compound & space group & method & result \\
\hline
Ba$_2$IrPtN & P4/mmm & r2SCAN+rVV10 & interband ε2 (3 eV) 11; interband ε2 (5 eV) 4.5 \\
Y$_7$Ru$_2$Te$_2$ & Imm2 & r2SCAN meta-GGA & mean Bader basin volume (Y) 19.6 Å³; mean Bader basin volume (Ru) 39.5 Å³; mean Bader basin volume (Te) 40.4 Å³ \\
Ca$_4$Zn$_3$Ga & R$\bar{3}$m & r2SCAN meta-GGA & interband ε2 (0.5 eV) 28; interband ε2 (0.75 eV) 13; interband ε2 (1 eV) 9.8; interband ε2 (1.25 eV) 7.6; interband ε2 (1.5 eV) 7.0; interband ε2 (2 eV) 10 \\
Ge$_2$Ta$_2$O$_7$ & Cmc2$_1$ & r2SCAN + SOC & valence spin splitting 2 meV; conduction spin splitting 13 meV; conduction spin splitting coefficient α 0.16 eV Å \\
Sr$_8$Rh$_3$RuO$_{16}$ & I$\bar{4}$ & r2SCAN meta-GGA & field gradient Vzz (Ru) 0.82 ×10²¹ V/m²; field gradient's asymmetry (Ru) 0.00; quadrupole coupling size (Ru) 9.07 MHz; highest NQR line (Ru) 2.72 MHz \\
SrRhCuH6 & P312 & r2SCAN meta-GGA & energy above hull 63 meV/atom; cohesive energy 3.14 eV/atom; density 4.64 g/cm³ \\
TlCrCl$_3$ & Pnma & r2SCAN+U+rVV10 & energy of formation -1.3 eV per atom \\
AuInAs$_2$ & P2/m & r2SCAN meta-GGA & absorption of a small sphere in water (400 to 700 nm) 12 μm²/μm³; absorption of a small sphere in water (700 to 1350 nm) 4.1 μm²/μm³ \\